Crystal & Symmetry & System & Method & Remark & Result \\
\hline
bare W(110) & - & surface W atom (bonded to 10 W, and to N of the adsorbate; 0.1 Å above the adsorbate-free surface's top heavy atom; one of 2 alike) beside the adsorbed product of the step NMe2* → MeN=CH2* + H* (earlier: NMe2 is adsorbed alone), coverage 0.88 per nm² & r²SCAN on r²SCAN+rVV10 geometries & the product may have lower forms & ground-state Bader charge of W 0.25 e; Bader atomic charge q(W) in the core-hole final state, hole charge counted -0.32 e; initial-state W 4f7/2 CLS range over like atoms (max − min) 0.13 eV \\
interstitially incorporated W in amorphous GeSe & - & charge state 0, averaged over cells & r2SCAN & a learned potential made the glass; a saddle is unconfirmed & atoms-in-molecules charge of W at the migration TS 1.07 e; M_tot (migration transition state) 1 μ_B; W nearest-neighbor distance at the top of the migration barrier 2.40 Å; E_strain of the glass (transition state of migration) 5.44 eV \\
2H-WSe2 & P63/mmc & Cl on Se's site next to Ta on W's site, 2H polytype, at the measured lattice, charge 0 & r2SCAN & - & average partial charge from Bader analysis of 2 tungsten atoms 2.6 Å away from the defect center 1.08 e; Se Bader charge (one atom, 2.6 Å from the defect center) -0.61 e; average partial charge from Bader analysis of 2 selenium atoms 2.7 Å away from the defect center -0.62 e; W Bader charge (one atom, 3.5 Å from the defect center) 1.05 e; Se Bader charge averaged over 2 atoms of the type with the lower signed value among 2 types 3.5 Å from the defect center -0.61 e; average Bader charge of 2 Se atoms 3.5 Å from the defect center (higher-valued of 2 types at that distance) -0.54 e \\
interstitial W in organosilicate glass (SiCOH) with a CH3/Si ratio of 2/3 & - & charge state 0, averaged over cells & r2SCAN & the glass is a bond-switching model & Bader atomic charge of W at the migration starting point 1.71 e; M_tot (initial state of migration) 0.5 μ_B; nearest-neighbor distance of W in the initial state of migration 1.68 Å; strain energy of the glass in the initial state of migration 12.00 eV \\
orthorhombic Hf0.5Zr0.5O2 sandwiched between W(001) electrodes with 6.0 additional O atoms/nm² & - & W atom (bonded to 1 H at 1.86 Å and 10 W at 2.69 to 3.28 Å; bonded to the added H; 3.1 Å into the electrode from the electrode's outer plane that the polarization points towards) at interstitial H (3.1 Å into the electrode from the electrode's outer plane that the polarization points away from) in a stack & r2SCAN & one small model of the interface; the stack has a lower, rebuilt form & ground-state Bader charge of W 0.15 e \\
interstitially incorporated W in amorphous LaAlO3 & - & charge state +4, averaged over cells & r2SCAN & a learned potential made the glass & Bader atomic charge of W at the migration starting point 2.24 e; M_tot (initial state of migration) 1 μ_B; nearest-neighbor distance of W in the initial state of migration 1.86 Å; strain energy of the glass in the initial state of migration 10.33 eV \\
interstitially incorporated W in amorphous Zr2Al2O7 & - & q = +5, average of the lowest-energy sites of the cells & r2SCAN & a learned potential made the glass & electrons lost by W according to Bader charge analysis 2.83 e; net spin moment 1 μ_B \\
a-HfO2 with OH coverage of 6.7 nm⁻² & - & W atom (bonded to 6 Cl, and to O of the surface) of intact adsorbed WCl6, coverage = 0.84/nm2 & r²SCAN on r²SCAN+rVV10 geometries & one small patch, and a learned potential made the glass; at best metastable, as a reacted form is lower; a bond of the surface opens; less sure, as electrons probably drifted into a level that the hole pulls down & Bader atomic charge q(W) in the core-hole final state, hole charge counted 2.22 e; Bader electron gain ΔN of the adsorbate in response to core ionization (overestimates the transferred charge) 0.37 \\
bare Ge(100), with buckled dimers (p(2×2)) & - & W atom (bonded to 6 F, and to Ge of the surface) of intact adsorbed WF6, coverage 0.78 per nm² & r²SCAN on r²SCAN+rVV10 geometries & partly dissociated, with a bond stretched by over 18% & ground-state Bader charge of W 2.96 e \\
2H-WS2 & P63/mmc & N on S's site next to Ta on W's site, 2H polytype, at the measured lattice, charge 0 & r2SCAN & - & average partial charge from Bader analysis of 2 tungsten atoms 2.4 Å away from the defect center 1.53 e; S Bader charge (one atom, 2.4 Å from the defect center) -0.72 e; average partial charge from Bader analysis of 2 sulfur atoms 2.7 Å away from the defect center -0.75 e; average partial charge from Bader analysis of 2 sulfur atoms 3.2 Å away from the defect center -0.76 e; average partial charge from Bader analysis of 2 tungsten atoms 3.4 Å away from the defect center 1.37 e; average partial charge from Bader analysis of 2 sulfur atoms 3.4 Å away from the defect center -0.70 e \\